First-principles data

Task: estimate the HISS result for interstitial O near the interface of amorphous Al2O3 on amorphous SiO2 (2.0 Å into the amorphous Al2O3 from interface 1, bonded to 1 Al + 1 O at charge +1, bonded to 3 Al at charge -2, Fermi level at the VBM of amorphous Al2O3, against O2 molecules) (remark: one site in one model; not checked against measurements).
Answer: E_form(q = +1) -0.66 eV

Task: estimate the PBEsol ΔSCF on r²SCAN+rVV10 geometries result for a C atom (in C2H5; bonded to 3 H and C) of reacted ZnEt2 (split into C2H5Zn (on N) and C2H5 (on Si)) on clean β-Si3N4(10-10) slab (surface coverage 0.76 nm⁻²) (remark: not checked against measurements; other products may be lower).
Answer: C 1s core-level shift (CLS) relative to C bonded to 3 H and C in gas-phase ZnEt2 0.02 eV

Q: What does harmonic transition-state theory on RPBE//rev-vdW-DF2 give for RhO(hfac)* → RhO* + hfac* on the Rh(100) surface (hfac: hexafluoroacetylacetonate) (remark: an earlier saddle may be higher)?
A: The log₁₀ of the forward rate constant kf (s⁻¹) at 200 °C is 7.4, the log₁₀ of the forward rate constant kf (s⁻¹) at 300 °C is 8.3, the log₁₀ of the forward rate constant kf (s⁻¹) at 400 °C is 9.0 and the 300 °C reverse rate constant per site at unit coverages, log10(k/s⁻¹) is 8.4.

Task: estimate the HSE06 result for O_i in a melt-quenched a-InGaZnO4 model, dT/dt = -3 K/ps during the quench (at a site where it rests at charge 0 as a peroxide ion, with O bonded to Ga at 2.01 Å, In at 2.19 Å, In at 2.30 Å, and O bonded to Zn at 1.96 Å, In at 2.42 Å) (remark: a learned potential made the glass; not checked against measurements, and a related check on crystals missed; one site in one model).
Answer: E(0/-2) - E_VBM 1.75 eV

Q: What does PBE0-D3(BJ) on r²SCAN+rVV10 geometries give for the reaction La-O + HBr → La-Br + H-O of one molecule with one La-O bond in non-crystalline LaAlO3 (a single bond of length 2.45 Å selected for low TS energy, target La bound to 7 O, departing O bound to 1 Al plus 2 La at 96° and 122° from the bond) (remark: a learned potential made the glass)?
A: The computed electronic gap of the cell at k = 0 before the gas molecule enters is 6.00 eV.

Q: What does ωB97X-D3(BJ) give for the product complex of the gas-phase ligand exchange Ir(Me-amd)(CO)2 + Zn(C2H5)2 → Ir(C2H5)(CO)2 + Zn(Me-amd)(C2H5) (singlet; Me-amd: N,N'-dimethylacetamidinate)?
A: The d(Ir–N) for the bond broken by the reaction is 2.09 angstrom, the Mayer bond order (MBO) of the Ir–N bond cleaved during the reaction is 0.46, the d(Zn–C) for the bond broken by the reaction is 2.92 angstrom, the Mayer bond order (MBO) of the Zn–C bond cleaved during the reaction is 0.10, the distance between the Ir and C atoms that become bonded in the reaction is 2.13 angstrom and the MBO(Ir–C) for the bond formed during the reaction is 0.79.

Task: estimate the r²SCAN with HSE06 band edges result for interstitial phosphorus (P_i) in sapphire (aluminum oxide) (remark: a lower state may be missing; the guest may have taken a host atom's site; the host's gap may be too narrow).
Answer: E(-1/-3) - E_VBM 6.24 eV and E_CBM - E(-1/-3) 1.87 eV

Task: estimate the r2SCAN result for an O atom (bonded to 3 In and 1 Ga; 2.86 Å from the defect) at an O vacancy with one H 4.1 Å away (charge -1; as H on metal; the missing O was bonded to 3 In and 1 Ga; the metals nearest to the vacant site are In at 1.6 Å, In at 1.7 Å, In at 2.5 Å, In at 3.3 Å and In at 3.4 Å) in amorphous indium gallium zinc oxide with an atomic ratio of In:Ga:Zn = 4:1:1 (remark: not checked against measurements; a learned potential made the glass; it may ionize in a larger cell; metals trap two of the electrons, and in HSE06 such forms are almost never as stable as charge +1; without the cell's charged background, about 0.2 eV higher per unit of positive charge; with the core hole its sign may differ).
Answer: initial-state chemical shift of the O 1s binding energy from its mean in the defect-free film -0.25 eV and defect-induced initial-state shift in the O 1s binding energy of the same atom -0.23 eV